First-principles data

HSE06 on r²SCAN geometries run on amorphous In-Ga-Zn oxide (In:Ga:Zn = 1:3:2), O atom (bonded to 1 In, 1 Ga and 1 Zn at 1.82 to 2.03 Å), defect-free, quenched sample 1 (remark: such values missed their lab check; a learned potential made the glass) finished: ¹⁷O C_Q = 5.71 MHz
r2SCAN run on a-InGaZnO4 (cooling rate 3 K/ps), O atom (bonded to 1 In and 3 Ga; to 1 In and 2 Ga without the defect; 2.40 Å from the defect) at interstitial H (charge -1; as H on metal; nearest metals Ga at 1.7 Å, Zn at 1.8 Å, Ga at 2.5 Å, In at 2.9 Å and In at 3.2 Å) (remark: such values missed their lab check; a learned potential made the glass; usually not the lowest form at this charge) finished: ¹⁷O C_Q = -3.68 MHz, asymmetry parameter η of the electric field gradient tensor = 0.55
LAK on r²SCAN geometries run on amorphous In-Ga-O with In:Ga = 3:1, O atom (bonded to 2 In and 1 Ga; 3.55 Å from the defect) at an O vacancy (charge 0; the missing O was bonded to 3 In; nearest metals In at 1.8 Å, In at 2.2 Å, In at 2.3 Å, In at 2.8 Å and Ga at 3.8 Å) (remark: such values missed their lab check; a learned potential made the glass; the sign means little, as η is near 1) finished: ¹⁷O C_Q = 3.10 MHz
LAK on r²SCAN geometries run on a-InGaZnO (In:Ga:Zn = 2:1:1), O atom (bonded to 1 In and 2 Ga; 3.89 Å from the defect) at an O vacancy (charge +2; the missing O was bonded to 2 Ga and 1 Zn; nearest metals Zn at 2.0 Å, Ga at 2.2 Å, Ga at 2.3 Å, Ga at 2.5 Å and Ga at 3.3 Å) (remark: such values missed their lab check; a learned potential made the glass; the sign means little, as η is near 1) finished: ¹⁷O C_Q = 4.56 MHz